{"formula": "Sr2PdGa", "sg": "R3m", "xc": "r²SCAN+rVV10", "formation energy from the elements [eV atom⁻¹]": -0.5}
{"formula": "Gd5Pd2Sb", "sg": "I4/mcm", "xc": "r²SCAN", "formation energy from the elements [eV atom⁻¹]": -0.8}
{"formula": "samarium beryllium gallium oxide (Sm2BeGa2O7)", "sg": "P-421m, #113", "xc": "r²SCAN", "formation energy from the elements [eV atom⁻¹]": -2.9}
{"formula": "DyNi2As2", "sg": "I4/mmm", "xc": "PBEsol", "formation energy from the elements [eV atom⁻¹]": -0.8}
{"formula": "RhGeTe", "sg": "Pbca, #61", "xc": "r²SCAN+rVV10", "formation energy from the elements [eV atom⁻¹]": -0.5}
{"formula": "MgMo2O4", "sg": "Fd-3m", "xc": "r²SCANh", "formation energy from the elements [eV atom⁻¹]": -2.1}
{"formula": "tungsten iron phosphide (WFeP)", "sg": "Pnma, #62", "xc": "PBEsol", "formation energy from the elements [eV atom⁻¹]": -0.6}
{"formula": "hafnium titanium niobium oxide (HfTi2NbO)", "sg": "P4/mmm, #123", "case": "no spin", "xc": "r²SCAN", "formation energy from the elements [eV atom⁻¹]": -1.1}
{"formula": "Ag3BO3", "sg": "R-3c, #167", "xc": "r²SCAN", "formation energy from the elements [eV atom⁻¹]": -1.0}
{"formula": "strontium rhodium silicide (SrRh3Si2)", "sg": "Imma, #74", "xc": "r²SCAN", "formation energy from the elements [eV atom⁻¹]": -1.0}
{"formula": "PrAgOSe", "sg": "P4/nmm", "xc": "HSE06", "formation energy from the elements [eV atom⁻¹]": -2.0}
{"formula": "L21 Fe2TiSi", "xc": "r²SCANh", "formation energy from the elements [eV atom⁻¹]": -0.4}
{"formula": "MnFe14Al intermetallic", "sg": "Cmmm, #65", "xc": "r²SCAN", "formation energy from the elements [eV atom⁻¹]": 0.0}
{"formula": "Ba3In4Bi4 intermetallic", "sg": "Immm, #71", "xc": "r²SCANh", "formation energy from the elements [eV atom⁻¹]": -0.7}
{"formula": "strontium titanium platinum phosphide (Sr2TiPt7P3)", "sg": "I-4m2, #119", "xc": "r²SCAN", "formation energy from the elements [eV atom⁻¹]": -1.0}
{"formula": "strontium magnesium niobium oxide (Sr23MgNb4O32)", "sg": "Cm, #8", "xc": "r²SCAN", "formation energy from the elements [eV atom⁻¹]": -2.9}
{"formula": "NaMoO2(AsO4)", "sg": "Pna21", "xc": "r²SCAN", "formation energy from the elements [eV atom⁻¹]": -1.8}
{"formula": "Ca3CTe", "sg": "Pm-3m, #221", "xc": "r²SCAN", "formation energy from the elements [eV atom⁻¹]": -0.7}
{"formula": "Cr2B", "sg": "Fddd", "case": "no spin", "xc": "r²SCAN", "formation energy from the elements [eV atom⁻¹]": -0.2}
{"formula": "HfSi26C27", "sg": "F-43m, #216", "xc": "r²SCANh", "formation energy from the elements [eV atom⁻¹]": -0.3}
{"formula": "UNiIr2 intermetallic", "sg": "P4/mmm, #123", "xc": "r²SCAN", "formation energy from the elements [eV atom⁻¹]": -0.5}
{"formula": "AlGeO2", "sg": "R-3m, #166", "xc": "r²SCAN", "formation energy from the elements [eV atom⁻¹]": -2.2}
{"formula": "Hf7Sn8GeO32", "sg": "Fmmm, #69", "xc": "r²SCANh", "formation energy from the elements [eV atom⁻¹]": -2.7}
{"formula": "bismuth indium telluride (BiInTe)", "sg": "C2/m, #12", "xc": "r²SCAN+rVV10", "formation energy from the elements [eV atom⁻¹]": -0.3}